DFT results

* 4H-silver [P63/mmc, no. 194], (0001) facet, film 7.2 angstroms in thickness: SCC-DFTB (tight binding) density of states within about 0.2 eV of the Fermi level 0.370 states/eV per atom
* trigonal HfW5N6 [P-31m, no. 162], (10-10) facet, film 4.3 angstroms in thickness: PBE density of states within about 0.2 eV of the Fermi level 0.762 states/eV per atom
* tetragonal RuPb2 [P42/mnm, no. 136], (100) facet, film 13.5 angstroms in thickness: r2SCAN+SOC (remark: doubtful) density of states within about 0.2 eV of the Fermi level 0.395 states/eV per atom
* γ′-Cu3Al, (100) facet, film 6.4 angstroms in thickness: r²SCAN density of states within about 0.2 eV of the Fermi level 0.417 states/eV per atom